MgFe2 [P63/mmc] | SCAN+rVV10 | electronic density of states near the Fermi level (within about 0.4 eV) 0.798 states/eV per atom | spin polarisation in the vicinity of the Fermi level -52.06 % | largest on-site spin moment 2.667 μ_B
Ni5Ga2Si [I4/mmm], neutral Si vacancy, 32-site supercell | hybrid DFT (HSE06) | electronic density of states near the Fermi level (within about 0.4 eV) 0.409 states/eV per atom
Ta3WCu4Al4 [Cm], neutral Ta vacancy (next to 5 Al, 7 Cu, 3 Ta and 1 W), vs. pure elements, 36 atoms/cell | OFR2 (remark: doubtful: it includes the strain energy of another functional's geometry) | defect formation energy 3.60 eV
Hf3Co2Ga4 [P3], neutral Hf-on-Ga antisite defect (12-fold site), vs. pure elements, 27 atoms/cell | BEEF-vdW (remark: doubtful: it includes the strain energy of another functional's geometry) | defect formation energy 1.15 eV
NbMo [Pm-3m] | WC | electronic density of states near the Fermi level (within about 0.2 eV) 0.577 states/eV per atom | avg. Fermi velocity v_F 8.518 10⁵ m/s
Au3CuIn2 [P4mm], Ga incorporated on the In sublattice (next to 6 Au and 4 Cu), 1 out of 8 | hybrid DFT (HSE06) | electronic density of states near the Fermi level (within about 0.4 eV) 0.286 states/eV per atom
α-As2Te3 [C2/m], Mo substituting for As (6-fold site), 8.33% Mo | DFT (LDA) | net spin magnetic moment per cell 2.957 μ_B | largest on-site spin moment 2.460 μ_B
Y4Co2Pd [C2/m] | DFT (LDA) | electronic density of states near the Fermi level (within about 0.4 eV) 0.661 states/eV per atom
Ba2LaRuO6 [R-3], C incorporated on the O sublattice, 1 out of 18 | r²SCAN+D3(BJ) (remark: not the ground state; doubtful: it includes the strain energy of another functional's geometry) | energy of substitution 5.96 eV
YZrZn2, (110) film, about 7 Å thick (on the ordered crystal's own axes), with Dy for the outermost Y | DFT-PBEsol | electronic density of states near the Fermi level (within about 0.2 eV) 1.959 states/eV per atom | spin polarisation in the vicinity of the Fermi level -50.16 % | largest on-site spin moment 4.571 μ_B
Ti2TaMoS8 [Imm2] | rev-vdW-DF2 | average volume per atom 18.8 Å³/atom
Mo3ReS6Se2 [Imm2], vanadium incorporated on the Mo sublattice (next to 6 S), 1 out of 6 | r²SCAN+D3(BJ) | unit-cell edge length a 3.210 Å | lattice parameter b 25.00 Å | c 5.524 Å | average distance from the dopant site to its 6 nearest neighbors 2.359 Å | change in cell volume per atom -0.646 %
CaMgAu4In2 [C2/m] | DFT-PBEsol | unit-cell edge length a 8.205 Å | lattice parameter b 4.742 Å | c 8.492 Å | ρ 11.44 g/cm^3 | average nearest-neighbor distance ⟨d_NN⟩ 2.828 Å | average distance between Au and its 11 nearest neighbours 3.039 Å
SrCuZn3 [Cmcm], (1 0 0) face, t_film = 6.0 Å | r²SCAN+D3(BJ) | work function 3.45 eV
K2CuO2, (110)-oriented film, ca. 11 Å thick, in the ordered crystal's own setting, outermost Cu sites occupied by Hg | DFT-PBEsol | net magnetic moment μ 0.10 μB per atom
BaTiP2S8 [P-3], neutral Cu at an interstitial site, 36-site supercell | rev-vdW-DF2 (remark: doubtful) | net spin magnetic moment per cell 0.000 μ_B | largest on-site spin moment 0.000 μ_B
Fe5B2 [Cmmm], (1 0 0) face, t_film = 5.8 Å | DFT-PBEsol | electronic density of states near the Fermi level (within about 0.2 eV) 0.888 states/eV per atom | spin polarisation in the vicinity of the Fermi level -37.80 % | largest on-site spin moment 2.777 μ_B
ScPt6Zn [P4/mmm], Ga incorporated on the Zn sublattice, 1 out of 4 | r²SCAN+SOC (remark: doubtful: it includes the strain energy of another functional's geometry) | energy of substitution -0.35 eV
Fe5Co3B8 [Pm], neutral Fe vacancy (site 3 of 5), 32-atom cell | r²SCAN+rVV10 | electronic density of states near the Fermi level (within about 0.4 eV) 0.480 states/eV per atom | spin polarisation in the vicinity of the Fermi level -25.50 % | net spin magnetic moment per cell 13.57 μ_B | largest on-site spin moment 1.967 μ_B
ZrNbSe4 [P2/m], sheet, 2 layers | v2-sregTM | electronic density of states near the Fermi level (within about 0.2 eV) 0.459 states/eV per atom
paramelaconite (Cu4O3), Ge incorporated on the O sublattice (site 2 of 2), x_Ge = 16.7% | hybrid DFT (HSE06) | electronic density of states near the Fermi level (within about 0.4 eV) 0.057 states/eV per atom | spin polarisation in the vicinity of the Fermi level -18.24 % | net spin magnetic moment per cell 2 μ_B | largest on-site spin moment 0.710 μ_B
HfU3N4 [Pm-3m] | HISS | electronic density of states near the Fermi level (within about 0.4 eV) 0.344 states/eV per atom | spin polarisation in the vicinity of the Fermi level 3.09 % | largest on-site spin moment 1.809 μ_B
LaMnSiN [P4/nmm], neutral B at an interstitial site, vs. pure elements, 32 atoms/cell | DFT-PBEsol | defect formation energy -0.14 eV
MoP2 [Cmc21], (1 0 0) face, t_film = 6.2 Å | r²SCAN+rVV10 | work function 4.58 eV
RuIr5 [Cmmm], (1 0 0) face, t_film = 7.6 Å | DFT (LDA) (remark: doubtful: it includes the strain energy of another functional's geometry) | surface formation energy 4.05 J m-2
Zr2GaN [R3m], neutral Ga vacancy, 28-atom cell | DFT-PBEsol | electronic density of states near the Fermi level (within about 0.4 eV) 0.477 states/eV per atom
TiRh3 [P63/mmc], (10-10) face, t_film = 9.4 Å | DFT (r2SCAN) | average nearest-neighbor distance ⟨d_NN⟩ 2.621 Å | film thickness measured between the outermost atomic centers 7.704 Å | minimum nearest-neighbour distance 2.574 Å
CsRb2LaF6 [C2/m], (0 1 0) face, t_film = 14.0 Å | r²SCAN+SOC | electron affinity χ 1.26 eV
TiSnS3Se [Imm2], (1 1 0) face, t_film = 15.1 Å | mBEEF | calculated energy band gap 0.78 eV
Zr5TiC6 [C2/m], (1 0 0) face, t_film = 13.8 Å | r²SCAN+SOC | electronic density of states near the Fermi level (within about 0.2 eV) 0.127 states/eV per atom
VCr2CoRh4 [I4/mmm] | DFT (r2SCAN) (remark: doubtful: it includes the strain energy of another functional's geometry) | VCr2Rh5–VCr2Co5 mixing energy (I4/mmm endmembers as reference) 28.43 meV per atom
Zr4SnPN2 [P-6m2], (11-20) face, t_film = 8.3 Å | HSE12s | electronic density of states near the Fermi level (within about 0.2 eV) 0.444 states/eV per atom